Calculations on Sc substituting for Y in YB2C2 [P4/mbm] (1 in 8) with GGA-PBE yield a substitution energy E<sub>sub</sub> of 0.53 eV.
With SevenNet-l3i5 (machine-learned potential), we obtain for Ru<sub>3</sub>Ga [P6<sub>3</sub>/mmc] a formation enthalpy of 0.02 eV per atom.
With WC, we obtain for MoMn [Cmmm] a magnetization M of 0.69 μB/atom.
Calculations on the (001) surface of TiNbN2 [I41/amd] (8.6 Å film) with GGA-PBEsol yield an average nearest-neighbor distance of 2.107 angstrom, an extent of the slab's atomic coordinates along the surface normal of 6.781 angstrom and a minimum atomic pair distance r<sub>min</sub> of 2.032 angstrom.